Calculated properties

compound; space group; case; method; remark; result
4H-silicon carbide; P63mc; C_Si-P_Si, 4H polytype, charge -1, on the Si site with 4 C at 1.88 to 1.89 Å, atom: C with 3 C at 1.60 to 1.61 Å, part of the defect; PBEsol ΔSCF on r2SCAN geometries; such values missed their lab check; C 1s BE shift referenced to the mean over C sites in the pristine host 0.78 eV
hydroxylated m-HfO2(-111) with 2.3 terminal OH, 2.3 bridging OH and 2.3 H2O per nm²; -; "surface Hf atom (bonded to 6 O, and to O of the adsorbate; 2.0 Å below the adsorbate-free surface's top heavy atom) beside intact adsorbed H2O, coverage 0.76 per nm²"; r2SCAN ΔSCF on r2SCAN+rVV10 geometries; "its lab check passed, but had no case like this; its calibration, in a metal, may not carry over; less sure for a transition metal in a compound"; Hf 4f7/2 binding energy (referenced to the vacuum level of the adsorbate-free surface, calibrated to one measured line) 21.12 eV